Si(100)-(2×1):F with one F per dimer atom, etch step (*Si)2(*SiF)CF + F2(g) → (*Si)(*SiF)CF2 + *SiF (F2 breaking the C-Si back bond; C in place of the reacting Si atom), simulation cell of 1.18 nm² by r2SCAN+rVV10 => ZPE(product) − ZPE(separated reactants) 0.10 eV
non-crystalline Zn2SiO4, reaction Zn-O + H2O → Zn-OH + H-O of one molecule with one Zn-O bond, at one 1.93 Å bond chosen for a low-lying TS, where the attacked Zn has 4 O neighbors and the leaving O has 1 Si and 2 Zn, at 107° and 117° to the bond by r2SCAN+rVV10 (remark: a learned potential made the glass; other bonds change too; the attacked bond doesn't fully break) => zero-point energy correction to the reaction energy (relative to the free gas and the empty glass) 0.13 eV
Si(001)-(2×1):H surface, apart from the reacting sites, reaction H* + Br* → HBr(g) (recombinative desorption) at the two atoms of one dimer (Si-H and Ge-Br), A = 2.36 nm² per surface cell by r2SCAN+rVV10 => change in zero-point energy on reaction to the separated products -0.08 eV
non-crystalline HfAl2O5, reaction Al-O + H2O → Al-OH + H-O of one molecule with one Al-O bond, reaction at one typical 1.96 Å bond, where the attacked Al has 6 O ligands and the departing O binds 4 Al at 92°, 102° and 166° to that bond by r2SCAN+rVV10 (remark: a learned potential made the glass; other bonds change too; the molecule falls apart with no barrier) => zero-point energy correction to the reaction energy (relative to the free gas and the empty glass) 0.17 eV